## gas-phase addition MoO2(acac)2 + HCl → MoO(acac)2(OH)Cl, acac: acetylacetonate
transition-state theory with Eckart tunneling on r2SCAN-D4//ωB97X-D3(BJ) results
remark: not checked against measurements; part of the path wasn't followed, so the barrier may be higher; may be far slower at low pressure
log10 of the rate constant in cm³ molecule⁻¹ s⁻¹ (100 °C, high-pressure limit): -21.8
log10 of the rate constant in cm³ molecule⁻¹ s⁻¹ (200 °C, high-pressure limit): -20.2
log10 of the rate constant in cm³ molecule⁻¹ s⁻¹ (300 °C, high-pressure limit): -19.1
log10 of the rate constant in cm³ molecule⁻¹ s⁻¹ (400 °C, high-pressure limit): -18.4

## lithium–carbon neutral-atom pair in isolation, lowest electronic state found, relative to the separate atoms
scalar-relativistic LDA results
remark: not checked against measurements
interaction energy (0.25 Å apart): 339.7 eV
interaction energy (0.3 Å apart): 228.8 eV
interaction energy (0.35 Å apart): 158.1 eV
interaction energy (0.4 Å apart): 111.7 eV
interaction energy (0.45 Å apart): 80.61 eV
interaction energy (0.5 Å apart): 59.49 eV